crystal; space group; case; functional; work function [eV]
hexagonal InAuZr; P63/mmc; (11-20) face, 9.6 Å thick film; r2SCAN meta-GGA; 4.26
NiRh2Cs2S4; -; (110)-oriented film, thickness t ≈ 8 Å (ordered-cell indices); GGA-PBEsol; 3.77
monoclinic Hf4S; P2/c; (0 0 1) face, 11.4 Å thick film; rMS-RPBEl; 3.03
rhombohedral ZnRh2Ba; R-3m; (11-20) face, 8.8 Å thick film; HSE06 hybrid DFT; 3.19
hexagonal NbCaB4; P6/mmm; (11-20) face, 6.2 Å thick film; HSE06 hybrid DFT; 3.61
InSn3; P-6m2; (11-20) surface, 4.9 Å film; r2SCAN meta-GGA; 4.22
SnTaZr2Se8; -; neutral vacancy on the Se sublattice (site 4 of 8) in a sheet, 36-atom host supercell; HSE06 hybrid DFT; 5.19
InAlAsSb; Pmmn; (100) surface, 12.5 Å film; GAM; 3.87